{"compound": "tetragonal (P42/nmc) ZrO₂:Ba with Ba at a cation-site fraction of 3.12% and compensating V_O at an O-site fraction of 1.56%", "system": "on a (111) polar-phase template at +3% epitaxial strain, in its own energetically favored orientation, one Zr₃₁BaO₆₃ quasirandom configuration", "method": "PBEsol", "remark": "not checked against measurements; the tetragonal cell is distorted, and is tetragonal only on average", "direction-averaged optical permittivity": 5.38}
{"compound": "Rh", "space_group": "Fm-3m", "system": "Ta on Rh's site at the 1/2⟨110⟩ 60° dislocation, Burgers vector 1/2⟨110⟩, line along ⟨110⟩, glide plane (111), one defect per 8.0 Å of line", "method": "r2SCAN on PBEsol geometries", "remark": "this method missed its lab check in other metals", "defect–dislocation interaction energy, with attraction counted as positive [eV]": 0.42}
{"compound": "an O vacancy with added N near the interface of amorphous Al2O3 on amorphous InGaZnO4", "system": "5.1 Å into the amorphous Al2O3 from interface 1", "method": "HSE06", "remark": "one site in one model; a nearby site is lower; a lower state of another sort isn't counted; a lower structure may be missing; not checked against measurements", "energy required to remove the N atom to a free atom, with the Fermi level at the VBM of amorphous InGaZnO₄ [eV]": 0.74, "detachment energy of nitrogen as a free atom when the Fermi level lies at midgap of amorphous InGaZnO₄ [eV]": 2.05, "detachment energy of nitrogen as a free atom when the Fermi level lies at the conduction band edge of amorphous InGaZnO₄ [eV]": 4.84}
{"compound": "BaZn5", "space_group": "Cmcm", "system": "r2SCAN structure, axes c < b < a", "method": "HSE06", "ρ₀λ product along a (constant mean free path approximation) [×10⁻¹⁶ Ω m²]": 25.0, "ρλ along the b axis at constant λ [×10⁻¹⁶ Ω m²]": 20.0, "resistivity–mean free path product for transport along c, constant-λ approximation [×10⁻¹⁶ Ω m²]": 15.1, "resistivity-mean free path product ρλ in the constant-λ approximation (from the orientationally averaged conductivity) [×10⁻¹⁶ Ω m²]": 19.2}
{"compound": "gaseous BH3(NMe3)", "system": "name: trihydrido(trimethylamine)boron", "method": "ωB97M-V//ωB97X-D3(BJ)", "remark": "not checked against measurements", "vertical IP [eV]": 10.28, "IP_ad [eV]": 8.75}
{"compound": "crystalline InGaZnO₄ (R3m) at a substitutional Si doping level of 1.4×10²¹/cm³ (Ga-site fraction 11.1%)", "system": "host crystal with unmixed Ga and Zn layers at its undoped r2SCAN lattice constants, regularly spaced neutral dopants, without spin-orbit effects", "method": "HSE06 on r2SCAN geometries", "remark": "this method missed its lab check", "calculated doping-induced change in the separation of the host-like conduction and valence band edges [eV]": -0.131}
{"compound": "an O vacancy near the interface of amorphous SiO2 on amorphous InGaZnO4", "system": "4.1 Å into the amorphous SiO2 from interface 1, at a site bonded to 2 Si", "method": "HISS", "remark": "one site in one model; one charge is only metastable; not converged with the cell's size; the same calculation in HSE06 missed its lab check", "Fermi level above the amorphous InGaZnO₄ VBM at which charge states +2 and +1 have equal formation energy [eV]": 3.80, "Fermi level above the amorphous InGaZnO₄ VBM at which charge states +2 and 0 have equal formation energy [eV]": 3.58}
{"compound": "(110)-oriented germanium in which every top surface atom carries one H atom", "system": "etch step (*Ge)(*GeH)2GeH + H2O(g) → (*GeH)2GeH(OH) + *GeH (H2O breaking the Ge-Ge back bond), simulation cell of 1.36 nm²", "method": "r2SCAN+rVV10", "remark": "the saddle covers only a later part of the step", "zero-point energy term ΔZPE in the reaction barrier from the adsorbed state [eV]": -0.08, "change in zero-point energy from the separated reactants to the transition state [eV]": -0.05}